DFT results

1. LuB₃ in Pmma: r²SCAN density 8.60 g/cm3, energy relative to competing phases 71 meV/atom, cohesive energy (E_coh) 6.32 eV atom⁻¹, D(EF) 0.16 per eV per atom
2. InZr₂SnTe₂ in P4̄m2: r²SCAN density 7.63 g/cm3, energy relative to competing phases -3 meV/atom, cohesive energy (E_coh) 4.36 eV atom⁻¹, D(EF) 0.21 per eV per atom
3. ThPa₃Hf₂Si₂N₄ in I4̄m2: r²SCAN density 12.03 g/cm3, energy relative to competing phases 52 meV/atom, cohesive energy (E_coh) 6.95 eV atom⁻¹, D(EF) 0.47 per eV per atom
4. Pd4Al9O16 in P-3m1: r²SCAN density 5.36 g/cm3, energy relative to competing phases 83 meV/atom, cohesive energy (E_coh) 5.84 eV atom⁻¹, D(EF) 0.22 per eV per atom